We ran PBE on cubic spinel ZnAl2S4 (+1.6% uniaxial strain along [110], other dimensions held) and found that its electron effective mass is 0.29 m_e.
When BaSr2Ti3O9 in P4/mmm (+1.6% biaxial strain in the (001) plane) is calculated with HSE03, the calculated smallest direct gap is 3.121 eV.
When HgMg3S2Se2 in P3m1 (-3% biaxial strain in the (11-20) plane) is calculated with HSE06@PBE, the calculated smallest direct gap is 2.037 eV.
We ran PET-OMAD-S (machine-learned potential) on an atomically thin sheet of GeBiSbTe4 (+1% biaxial strain in its plane) and found that its energy relative to the unstrained cell is 1.108 meV/atom and its mean in-plane stress, positive in tension is 0.771 N/m.